Computed values

Crystal; Case; Theory; Outward normal displacement of Si at t = 56.91 fs [Å]; Outward normal displacement of Si at t = 67.41 fs [Å]; Outward normal displacement of Si at t = 80.35 fs [Å]; Outward normal displacement of Si at t = 95.35 fs [Å]; Outward normal displacement of Si at t = 109.57 fs [Å]
Si(100)-(2×1) with one NH2–H pair on every dimer, NH2 all on the same side of the row; recoil ejection of Si from the surface, Si launched straight out along the surface normal, E_recoil = 13.48 eV, 4×Si-Si bonds, 3.49 Å under the highest atom, A = 1.18 nm², T = 0 K, one run; r²SCAN molecular dynamics; 3.56; 4.01; 4.52; 5.04; 5.50